When an O atom (bonded to 1 In, 1 Ga and 1 Zn; 2.91 Å from the defect) at an O vacancy holding one H (charge -1; as H on metal; the missing O was bonded to 1 In, 1 Ga and 1 Zn; nearest metals Ga at 1.7 Å, In at 2.2 Å, Zn at 2.4 Å, Zn at 3.1 Å and Zn at 3.2 Å) in amorphous In-Ga-Zn-O (In:Ga:Zn = 1:1:2) is calculated with r2SCAN meta-GGA (remark: not checked against measurements; a learned potential made the glass; it may ionize in a larger cell; metals trap two of the electrons, and in HSE06 such forms are almost never as stable as charge +1; without the cell's charged background, about 0.2 eV higher per unit of positive charge; with the core hole its sign may differ), the initial-state O 1s binding-energy shift (relative to its element's mean in the defect-free film) is -0.35 eV and the initial-state O 1s binding-energy shift (relative to the same atom without the defect) is -0.08 eV.
We ran harmonic transition-state theory on rev-vdW-DF2 on the reaction SiBrN(CH3)2* → SiN(CH3)2* + Br* on Si/Ti-terminated C54-TiSi2(131) (axes a < b < c) (remark: this method missed its lab check on barriers; a pose with a barely broken bond is lower; an earlier saddle may be higher) and found that its log10 of the forward rate constant in s⁻¹ (200 °C) is 11.2, its log10 of the forward rate constant in s⁻¹ (300 °C) is 11.7 and its log10 of the forward rate constant in s⁻¹ (400 °C) is 12.1.